| Compound | Case | Functional | Binding energy from the Fermi level [eV] | Binding energy shift [eV] | Initial state part of the shift [eV] | Screening part of the shift [eV] |
|---|---|---|---|---|---|---|
| alpha-TiPt | Ti 2p core level, reference: titanium, in space group 194 | r2SCAN | 453.69 | -0.11 | 0.49 | -0.61 |